{"compound": "trigonal Bi4CdSe7", "space_group": "P-3m1", "method": "r²SCAN+rVV10", "atomic volume [Å³ per atom]": 28.0}
{"compound": "rhombohedral Sr6CaSn(BO3)6", "space_group": "R-3", "method": "r²SCAN shifted to the HSE06 gap", "refractive index in the long-wavelength limit": 1.71, "ε_∞": 2.91, "optical constant n at 589 nm": 1.72, "birefringence in the long-wavelength limit": 0.002, "Δn at 589 nm": 0.002, "V-number": 63}
{"compound": "Y2RhAu3Al4", "space_group": "P-4m2", "method": "r2SCAN", "calculated energy gap [eV]": 0.00}
{"compound": "tetragonal Cu4MnSe4", "space_group": "I-42m", "method": "r2SCAN", "Mn atomic magnetic moment μ(Mn) [μ_B]": 3.75, "Se atomic magnetic moment μ(Se) [μ_B]": -0.07}